Computed values

According to rev-vdW-DF2, a sheet of GeO (P4/nmm) (1 layer) has an electron affinity (EA) of 3.53 eV.

At the rev-vdW-DF2 level, GeSb₂Se₂Te₂ (R3m, no. 160) shows a lattice constant a of 4.163 angstrom and a c-axis length of 39.86 angstrom.

At the SCAN level, VPd₃Ni₂Si₂Ge (Pm, no. 6) shows a DOS within ~0.4 eV of EF of 0.506 states/eV per atom, a near-EF spin polarization of -4.64 % and a largest local magnetic moment (spin contribution) of 1.713 Bohr magnetons.

According to r2SCAN+rVV10, a neutral F interstitial in RbKAl2F8 (Cmmm) (24-atom cell) has a net μ_spin per cell of 1 Bohr magnetons and a largest local magnetic moment (spin contribution) of 0.586 Bohr magnetons.

At the PBEsol level, the (010) surface plane of HfSiO₄ (hafnium(IV) silicate) (Cmmm, no. 65) (t_film = 13.0 Å) shows a surface energy per unit area of 1.31 J/m2.

According to PBEsol, intermetallic Ti₂Ga (P6₃/mmc, no. 194) has a DOS within ~0.2 eV of EF of 1.184 states/eV per atom.

At the PBEsol level, the (101̄0) surface plane of indium vanadium carbide (InVC₂) (P6₃mc, no. 186) (t_film = 11.8 Å) shows a surface energy per unit area of 1.67 J/m2.

According to WC, Y2TaNbO8 (C2) has a calculated band gap of 3.64 eV.

According to optB88-vdW, a neutral Pt interstitial (Ptᵢ) in tin platinum selenide (SnPtSe₄) (P3̄m1, no. 164) (supercell size: 24 atoms) has a DOS within ~0.4 eV of EF of 0.229 states/eV per atom.

At the PBEsol level, a neutral Co-on-Ti antisite defect (CoTi) (site 2 of 3) in intermetallic Ti₃CoAl₄ (P3m1, no. 156) (supercell size: 32 atoms) shows a DOS within ~0.4 eV of EF of 0.902 states/eV per atom, a near-EF spin polarization of -1.52 %, a net μ_spin per cell of 1.589 Bohr magnetons and a largest local magnetic moment (spin contribution) of 0.660 Bohr magnetons.

At the PBE level, the (001) surface plane of intermetallic TiAl₄ (Immm, no. 71) (t_film = 14.0 Å) shows a DOS within ~0.2 eV of EF of 0.838 states/eV per atom.

According to r2SCAN+rVV10, substitutional Mg on the Al site (MgAl) (site 2 of 4) in kyanite (Al₂SiO₅) (on 1 of 8 sublattice sites) has a calculated max. energy gap near EF of 6.408 eV and a calculated E_LUMO − E_HOMO of 0.000 eV. Experiment gives undoped Al2SiO5 (kyanite, P-1) a band gap of 9.4 eV (300 K, normal-incidence specular reflectance).

According to PBE, As substituting for S in S (P3221) (1 in 27) has a net μ_spin per cell of 1 Bohr magnetons and a largest local magnetic moment (spin contribution) of 0.278 Bohr magnetons.

At the PBEsol level, Y2ScInN4 (P4mm) shows a bulk elastic modulus of 174 GPa.

According to PBE, the (100) surface plane of cesium gold oxide (CsAuO) (Cmcm, no. 63) (t_film = 8.7 Å) has an electron affinity (EA) of 1.89 eV.

At the PBEsol level, the (110) surface plane of beta-cobalt metal (t_film = 6.1 Å) shows an E_vac − EF of 4.62 eV. Experimentally, Co (fcc, Fm-3m) has a work function of 5 eV.

According to MS2, a nanosheet of InS (indium(II) sulfide) has an ionisation energy of 6.60 eV.

At the r2SCAN+rVV10 level, BN (boron nitride) (P6̄m2, no. 187) shows a CBM effective mass of 0.79 m0.

According to MACE-MPA-0 (machine-learned potential), ordered Zr₀.₇₅Ti₀.₂₅PdSn (P4̄3m, no. 215) has a V/N of 21.3 Å^3/atom.

According to PBEsol, BiSb3Se2Te4 (Cm) has a minimum nearest-neighbour distance of 2.817 angstrom.

At the LDA level, a nanosheet of hafnium titanium sulfide (Hf₂TiS₆) (C2/m, no. 12) (1L) shows an electron affinity (EA) of 5.82 eV.

At the HSE06@PBE level, the (101) surface plane of defect stannite zinc gallium sulfide (t_film = 18.6 Å) shows an ionisation energy of 7.07 eV.

According to PBE+D3(BJ), the (001) surface plane of Ca₂Sn (dicalcium stannide) (Pnma, no. 62) (t_film = 14.4 Å) (remark: doubtful: it includes the strain energy of another functional's geometry) has a surface energy per unit area of 1.16 J/m2.

According to HSE06@PBE, Ga substituting for In in corundum-type In2O3 (R-3c) (1 in 12) has a calculated max. energy gap near EF of 2.442 eV and a calculated E_LUMO − E_HOMO of 2.442 eV. Measurements on undoped In2O3 (corundum type, R-3c) find a band gap of 3.0 eV (approximate).

At the PBEsol level, ordered HfTa₀.₅Nb₀.₅C₂ (P2/m, no. 10) shows a DOS within ~0.4 eV of EF of 0.288 states/eV per atom.

According to HSE03, the (110) surface plane of rock salt stannous selenide (Fm3̄m, no. 225) (t_film = 14.7 Å) has an E_vac − EF of 4.34 eV. Experimentally, SnSe (Pnma) has a work function of 3.9 eV.

According to PBE0@PBE, the (112̄0) surface plane of ordered Mg₀.₅Zn₀.₅O (R3̄m, no. 166) (t_film = 6.0 Å) has an electron affinity (EA) of 3.18 eV.

According to LDA, substitutional As on the Se site (AsSe) (site 4 of 4) in TaSSe (P3m1, no. 156) (6.25% As doping) has a DOS within ~0.4 eV of EF of 0.631 states/eV per atom.

At the PBE level, a nanosheet of Bi₆Te₆Se₂S shows an electron affinity (EA) of 4.57 eV.

At the PBE level, the (110) surface of thortveitite-type Mg2As2O7 (C2/m) (10.3 Å film) shows a mean nearest-neighbour (NN) spacing of 1.776 angstrom, a slab thickness between the outermost nuclei of 9.627 angstrom and a minimum nearest-neighbour distance of 1.700 angstrom.

According to revTPSS, a neutral Te vacancy (next to 3 Sc) in a sheet of BiSc3Se2Te3S (20-atom cell, from the pure elements) (remark: doubtful: it includes the strain energy of another functional's geometry) has a defect formation energy of 2.85 eV.

According to LDA, a neutral Mo vacancy (VMo) in ordered W₀.₅Mo₀.₅S₂ (P6̄m2, no. 187) (supercell size: 24 atoms) (remark: doubtful: the moment doesn't fit the electron count, so bands are partly filled on this k-mesh) has a net μ_spin per cell of 1.825 Bohr magnetons and a largest local magnetic moment (spin contribution) of 0.244 Bohr magnetons.